DFT results

Crystal; Space group; Theory; Result
monoclinic Rb3K2OsO6; C2/m; r2SCAN; "size of the spin moment per osmium atom with spin-orbit interaction included 0.38 μB; total spin mag. moment incl. SO coupling 0.93 μB per formula unit"
tetragonal FePt9Zn2; P4/mmm; r2SCAN; size of the spin moment per iron atom with spin-orbit interaction included 3.52 μB
FeCo6Pt; C2/m; r2SCAN; "size of the spin moment per iron atom with spin-orbit interaction included 2.93 μB; size of the spin moment per cobalt atom with spin-orbit interaction included 1.98 μB; size of the spin moment per platinum atom with spin-orbit interaction included 0.40 μB; total spin mag. moment incl. SO coupling 14.42 μB per formula unit"
rhombohedral HfZr2NbZn8; R3m; r2SCAN; "size of the spin moment per zirconium atom with spin-orbit interaction included 0.71 μB; size of the spin moment per niobium atom with spin-orbit interaction included 0.35 μB"
orthorhombic NaPu(CO3)2; Pmc21; r2SCAN+U; size of the spin moment per plutonium atom with spin-orbit interaction included 4.37 μB
orthorhombic NpCu5Al7; Imm2; r2SCAN; size of the spin moment per neptunium atom with spin-orbit interaction included 3.46 μB
monoclinic Tl3PuF7; Cm; r2SCAN+U; "size of the spin moment per plutonium atom with spin-orbit interaction included 3.35 μB; total spin mag. moment incl. SO coupling 3.85 μB per formula unit"
Rb2U2TiSe6; C2/m; r2SCAN+rVV10; "size of the spin moment per uranium atom with spin-orbit interaction included 2.12 μB; size of the spin moment per titanium atom with spin-orbit interaction included 1.08 μB; total spin mag. moment incl. SO coupling 5.78 μB per formula unit"